First-principles data

Li2PbZnO4 [Pmn21] was studied in r²SCAN+rVV10, where its volume equals 12.0 Å³/atom. Within PBE, GaIn3As4 on Ga3InAs4 at +0.8% strain, cation first (remark: positive if it keeps its carrier in the second material) is found to have a valence band offset of -0.0934 eV and a conduction band offset of -0.114 eV. Within LDA, the −1%-strained heterostructure on GaN with the barrier sequence (AlN)_13(GaN)_1, a top contact of HfN and In incorporated in channel plane 3 (remark: planes in order from the GaN) is found to have a sheet density of 45.6 10¹²/cm², a mean barrier height of 1.49 eV, a least buckling of a nitride plane of 0.55 Å, a depth of the electron gas of 5.36 Å and a subband splitting of 1.13 eV. RhTaO4 [I41md] was studied in r²SCAN+rVV10, where its density equals 8.64 g/cm³ and its cohesive energy equals 6.49 eV/atom.